Simulation summary

We ran HSE on K3Mn2O8 [R-3m] and found that its calculated energy band gap is 0.19 eV.
When Ag3Mn(IO3)6 [P-1] is calculated with HSE, the calculated smallest direct gap is 2.49 eV.
We ran the study of adsorption in HSE06+D4 (starting from r²SCAN's structures) on the (010) surface of CaTa2O4 [Pbcm] (remark: at this coverage) and found that its H* adsorption energy ΔE_ads (hybrid DFT, HSE06+D4) is 0.41 eV.
When Cd8Zn3RhTe12 [P1] is calculated with r²SCAN+rVV10, the shear modulus G is 16 GPa and the Young's modulus (Y) is 44 GPa.